{"compound": "CuHgSI", "space_group": "#33", "method": "r²SCAN+rVV10", "energy offset between the first and second valence bands [eV]": 0.01}
{"compound": "C₂₆H₃₀Cl₂F₂N₄O₂Pd", "space_group": "#2", "method": "r²SCAN+rVV10", "energy offset between the first and second valence bands [eV]": 0.06}
{"compound": "Ag₃SbF₈", "space_group": "#21", "method": "r²SCAN+rVV10", "energy offset between the first and second valence bands [eV]": 0.21}
{"compound": "FrRhF₄", "space_group": "#15", "method": "r2SCAN", "energy offset between the first and second valence bands [eV]": 0.00}
{"compound": "Mg₂RuH₄", "space_group": "#63", "method": "r2SCAN", "energy offset between the first and second valence bands [eV]": 0.46}
{"compound": "Cs₃Sm₂TbTe₆", "space_group": "#12", "method": "r²SCAN+rVV10", "energy offset between the first and second valence bands [eV]": 0.00}
{"compound": "C₁₄H₂₆N₂O₁₂Zn", "space_group": "#2", "method": "r²SCAN+rVV10", "energy offset between the first and second valence bands [eV]": 0.25}
{"compound": "La₃SmN₄", "space_group": "#13", "method": "r2SCAN", "energy offset between the first and second valence bands [eV]": 0.00}
{"compound": "dirubidium tungstate (Rb₂WO₄)", "space_group": "#12", "method": "r2SCAN", "energy offset between the first and second valence bands [eV]": 0.07}
{"compound": "yttrium indate (YInO₃)", "space_group": "#194", "method": "r2SCAN", "energy offset between the first and second valence bands [eV]": 0.00}
{"compound": "Ag9GaSe6", "space_group": "P213", "method": "r2SCAN", "energy offset between the first and second valence bands [eV]": 0.00}
{"compound": "C₁₅H₁₁ClO₄", "space_group": "#4", "method": "r²SCAN+rVV10", "energy offset between the first and second valence bands [eV]": 0.09}
{"compound": "Pd3V2S8", "space_group": "P-3m1", "method": "r²SCAN+rVV10", "energy offset between the first and second valence bands [eV]": 0.02}
{"compound": "Ag6SeS2", "space_group": "C2/m", "method": "r2SCAN", "energy offset between the first and second valence bands [eV]": 0.14}
{"compound": "K₂CdGe₂O₆", "space_group": "#20", "method": "r2SCAN", "energy offset between the first and second valence bands [eV]": 0.10}
{"compound": "(NO₂)TaF₆", "space_group": "#65", "method": "r²SCAN+rVV10", "energy offset between the first and second valence bands [eV]": 0.00}